Computed values

According to r2SCAN meta-GGA, Ni3Fe2Te2O12 in C2 has a formation energy of -1.2 eV atom⁻¹.
According to DFT (PBE), Ta₆IrSi₂ in I4/mcm, tetragonal has a formation energy of -0.5 eV atom⁻¹.
At the r²SCAN+rVV10 level, CsCoCl4 in P21/c shows a formation energy of -1.4 eV atom⁻¹.
According to r²SCAN+rVV10, RuReCl₆ in P3̄1m, trigonal has a formation energy of -0.8 eV atom⁻¹.